DFT results

Crystal & Space group & Case & Method & Remark & Result \\
\hline
ordered HgS$_{0.125}$Te$_{0.875}$ & No. 47 & - & revTPSS & - & density of states within about 0.4 eV of the Fermi level 0.467 states/eV per atom \\
Fe$_{2}$PdNi & No. 123 & - & r2SCAN & - & density of states within about 0.4 eV of the Fermi level 0.933 states/eV per atom; spin polarisation near the Fermi level -73.65 %; largest spin moment on one atom 3.256 μB \\
W3HfS8 & P-6m2 & -3% biaxial strain in the (0001) plane, other dimensions held & PBE+D3(BJ) & - & density of states within about 0.4 eV of the Fermi level 0.129 states/eV per atom; energy relative to the unstrained cell 30.29 meV/atom; mean in-plane stress, positive in tension -9.167 GPa \\
Nb$_{3}$VO$_{8}$ & No. 10 & -4.5% biaxial strain parallel to (001), zero out-of-plane strain & PBE & - & density of states within about 0.4 eV of the Fermi level 0.431 states/eV per atom; spin polarisation near the Fermi level 33.63 %; largest spin moment on one atom 1.558 μB; energy relative to the unstrained cell 67.78 meV/atom; mean in-plane stress, positive in tension -20.39 GPa \\
LiMn2O3 & C2/c & +3% biaxial strain in the (100) plane & PBEsol & not the ground state & density of states within about 0.4 eV of the Fermi level 0.388 states/eV per atom; spin polarisation near the Fermi level 11.15 %; largest spin moment on one atom 3.565 μB; mean in-plane stress, positive in tension 6.671 GPa \\
HfZr$_{2}$TaN$_{4}$ & No. 156 & biaxial ε$_{∥}$ = -1%, (0001) plane & PBEsol & - & density of states within about 0.4 eV of the Fermi level 0.322 states/eV per atom \\
Cr$_{2}$WHfN$_{4}$ & No. 156 & biaxial ε$_{∥}$ = -1%, (0001) plane & PBEsol & doubtful & density of states within about 0.4 eV of the Fermi level 0.505 states/eV per atom; energy relative to the unstrained cell 4.197 meV/atom; mean in-plane stress, positive in tension -7.070 GPa \\
Ti$_{6}$AlSiC$_{4}$ & No. 187 & biaxial ε$_{∥}$ = +2%, (0001) plane & r2SCAN+D3(BJ)-ATM & doubtful: the average over energy may be far from the value at the Fermi level itself, and can even change the other way & density of states within about 0.4 eV of the Fermi level 0.299 states/eV per atom \\
In$_{6}$PAs$_{3}$Sb$_{2}$ & No. 156 & biaxial ε$_{∥}$ = -1.2%, (0001) plane & r2SCAN & - & density of states within about 0.4 eV of the Fermi level 0.396 states/eV per atom; energy relative to the unstrained cell 2.101 meV/atom; mean in-plane stress, positive in tension -1.277 GPa \\
Ag$_{9}$InSnSb & No. 99 & - & LDA & - & density of states within about 0.4 eV of the Fermi level 0.317 states/eV per atom \\
MnO & No. 119 & +1.5% biaxial strain parallel to (001), zero out-of-plane strain & LDA & doubtful: the average over energy may be far from the value at the Fermi level itself, and can even change the other way & density of states within about 0.4 eV of the Fermi level 0.090 states/eV per atom \\
MoNbTi$_{2}$O$_{8}$ & No. 12 & - & optB88-vdW & - & density of states within about 0.4 eV of the Fermi level 0.416 states/eV per atom; spin polarisation near the Fermi level 24.91 %; largest spin moment on one atom 1.332 μB \\